Computed values

Within MACE-MPA-0 (machine-learned potential), a (110)-oriented Al<sub>5</sub>Ni<sub>4</sub>Ru surface [P4/mmm] (film 4.1 angstroms in thickness) is found to have a γ<sub>surf</sub> of 1.75 J/m2. Within MACE-MPA-0 (machine-learned potential), a neutral missing Hf atom (site 1 of 2) in CHf<sub>3</sub>N<sub>4</sub>Zr<sub>2</sub> [C2/m] (30-atom supercell, referenced to the pure elements) is found to have a formation energy E<sub>f</sub> of 2.77 eV. Neutral Ag on the Cr site in AgCrS<sub>4</sub>Ti [I2<sub>1</sub>2<sub>1</sub>2<sub>1</sub>] (28-atom supercell, referenced to the pure elements) was studied in HSE06 (remark: doubtful: it includes the strain energy of another functional's geometry), where its formation energy E<sub>f</sub> equals 4.33 eV. InSiTe<sub>3</sub> [P-31m] was studied in HISS, where its theoretical maximum bandgap in the neighbourhood of the Fermi energy equals 1.257 eV and its theoretical energy gap between occupied and unoccupied states equals 1.257 eV. Within PBEsol, an I-for-S substitution (site 1 of 2) in GaO<sub>2</sub>PS<sub>2</sub> [P1] (sublattice concentration 1/12) is found to have a net magnetic moment of the simulation cell (spin only) of 1 Bohr magnetons and a highest spin magnetic moment among all atomic sites of 0.131 Bohr magnetons. Se substituting for O in SrBi2O6 [P-31m] (1 in 18) was studied in DD-r2SCANH, where its theoretical maximum bandgap in the neighbourhood of the Fermi energy equals 2.298 eV and its theoretical energy gap between occupied and unoccupied states equals 2.298 eV. When undoped SrBi2O6 (P-31m) is measured, the optical gap is 2.0 eV (diffuse reflectance). Al<sub>2</sub>LaSc [P4/mmm] was studied in PET-OMat-S (machine-learned potential), where its formation energy per atom equals -0.40 eV per atom. Within HISS, a (110)-oriented FePtSb<sub>2</sub>Ti<sub>2</sub> surface [I-42d] (film 6.4 angstroms in thickness) is found to have a theoretical direct band gap of 0.861 eV.